{"compound": "Al3Ga2Zn2", "space_group": "P-1", "system": "V(Ga)^× defect, 28-atom cell, chemical potentials of the pure elements", "method": "WC", "remark": "doubtful: it includes the strain energy of another functional's geometry", "defect formation energy [eV]": 0.33}
{"compound": "Mg2GeO4", "space_group": "Fddd", "system": "neutral Ge vacancy, 28-atom cell, from the pure elements", "method": "PBEsol+D3(BJ)", "remark": "doubtful: it includes the strain energy of another functional's geometry", "defect formation energy [eV]": 11.38}
{"compound": "K2Se5", "space_group": "C2/m", "system": "neutral K vacancy, 28-atom cell, K-rich", "method": "HSE06", "remark": "doubtful: it includes the strain energy of another functional's geometry", "defect formation energy [eV]": 2.98}
{"compound": "Co9WNbTa", "space_group": "Amm2", "system": "W(Co)^× defect (next to 8 Co, 2 Nb, 1 Ta and 1 W), 24-atom cell, chemical potentials of the pure elements", "method": "TM", "remark": "doubtful: it includes the strain energy of another functional's geometry", "defect formation energy [eV]": 1.54}